| compound | system | method | remark | result |
|---|---|---|---|---|
| α-AlF$_{3}$(01$\bar{1}$2) at the pentacoordinated surface site | ligand transfer F* + GaCl3 → Cl* + GaFCl2, which hands Cl to a top Al atom (originally bonded to 5 F), 1.92 nm² cell | r2SCAN+rVV10 | not checked against measurements; the ligand ends on another atom | reaction energy (from the separated reactants to the separated products) 0.70 eV |
| the reaction NH3* + O* → NH2* + OH* on Co/Si-terminated CoSi(100) | - | RPBE//rev-vdW-DF2 | not checked against measurements | reaction energy (each species adsorbed separately) -0.26 eV |
| the reaction CH3CH(CH3)NC(CH3)NC(CH2)CH3* → CH3CH(CH3)NC(CH3)N* + CH3CCH2* on Al-terminated θ-CuAl2(001) | - | RPBE//rev-vdW-DF2 | not checked against measurements | reaction energy (each species adsorbed separately) -1.46 eV |
| dissociation step *RuH$_{2}$(PF$_{3}$)$_{3}$ → *RuH$_{2}$(PF$_{3}$)$_{2}$ + *PF$_{3}$ on the (0001) facet of Ru | - | optB88-vdW//rev-vdW-DF2 | this method puts whole depositions too far uphill; a ligand is bound by another atom than usual | reaction energy (each species adsorbed separately) -0.36 eV |
| scission of SiF$_{2}$CH$_{3}$* into SiFCH$_{3}$* and F* on the (011) face of IrSi terminated by Si (axes b < a < c) | - | optB88-vdW//rev-vdW-DF2 | not checked against measurements | reaction energy (each species adsorbed separately) -0.52 eV |
| HCN* → CN* + H* on Al/Ir-terminated IrAl(110) | - | optB88-vdW//rev-vdW-DF2 | not checked against measurements | reaction energy (each species adsorbed separately) -0.52 eV |
| the reaction SiH3N(C(CH3)(NCH3))(CH3)* → SiH2N(C(CH3)(NCH3))(CH3)* + H* on Ni/Si-terminated NiSi(111) | - | r2SCAN+rVV10//rev-vdW-DF2 | not checked against measurements | reaction energy (each species adsorbed separately) -0.86 eV |
| bare W(110) | reaction AlEt3 → C6H14Al* + H* (by C-H scission; AlEt3 = triethylaluminium), 1.13 nm² cell | RPBE//r2SCAN+rVV10 | not checked against measurements | reaction energy (from the separated reactants to the adsorbed products) -0.87 eV |
| the reaction Ti(CH3C(CH2)CH3)(CH3)Cl2* → Ti(CH3)Cl2* + CH3C(CH2)CH3* on Al-terminated γ-TiAl(110) | - | r2SCAN+rVV10//rev-vdW-DF2 | this method puts whole depositions too far uphill; the energy of spin polarization is rev-vdW-DF2's; the slab's lower magnetic state isn't used | reaction energy (each species adsorbed separately) 0.02 eV |
| a-Si$_{3}$N$_{4}$ surface bearing 4.3 NH$_{2}$ groups and 4.3 NH groups per nm² | reaction N-H* + WCl5 → N-WCl4* + HCl, 1.16 nm² cell | HSE06-D3(BJ)//r2SCAN+rVV10 | not checked against measurements; its edge-sharing tetrahedra may be unusually reactive; one patch of a glass that a learned potential made; other bonds change too; the slab has a lower form | reaction energy (from the separated reactants to the adsorbed products) -2.51 eV; reaction energy (from the separated reactants to the separated products) -2.43 eV; desorption energy of the gaseous product 0.09 eV |
| a-Al$_{2}$O$_{3}$ slab with 7.2 surface OH per nm² | reaction MoCl5 → MoCl4* + Cl* at a full inhibitor layer of butyl(dimethylamino)dimethylsilane (bound by SiMe2(nBu)(NMe2) + H* → SiC6H15* + C2H7N; 2.7 per nm²), less one molecule per cell,, 1.11 nm² cell | HSE06-D3(BJ)//r2SCAN+rVV10 | not checked against measurements; one patch of a glass that a learned potential made; the reference layer relaxed to a lower form; the slab has a lower form | reaction energy (from the separated reactants to the adsorbed products) -0.90 eV |
| the reaction cyclo[CH(SiH2)CHCHCHCH]* → cyclo[CH(SiH)CHCHCHCH]* + H* on Si-terminated Mo3Si(110) | - | RPBE//rev-vdW-DF2 | not checked against measurements | reaction energy (each species adsorbed separately) -0.01 eV |
| dissociation of adsorbed SiN into adsorbed N and adsorbed Si on the Si-terminated NiSi$_{2}$(111) surface | - | r2SCAN+rVV10//rev-vdW-DF2 | not checked against measurements | reaction energy (each species adsorbed separately) 1.03 eV |
| Si$_{2}$H$_{6}$* → 2 SiH$_{3}$* on Br-precovered Mo(110) (3.6 Br/nm²) | 1.12 nm² cell | optB88-vdW//rev-vdW-DF2 | not checked against measurements; it may split as it lands; an adsorbed state may be short-lived | reaction energy (each species adsorbed separately) -1.91 eV |
| reaction Ta(N(CH3)2)2* + H* → Ta(N(CH3)2)* + HN(CH3)2* on Al-terminated Al3Ta(110) | - | r2SCAN+rVV10//rev-vdW-DF2 | this method puts whole depositions too far uphill | reaction energy (each species adsorbed separately) 0.29 eV |
| reaction SiIN(CH3)2* → SiN(CH3)2* + I* on Si-terminated ZrSi2(021) (axes c < a < b) | - | optB88-vdW//rev-vdW-DF2 | not checked against measurements | reaction energy (each species adsorbed separately) -0.81 eV |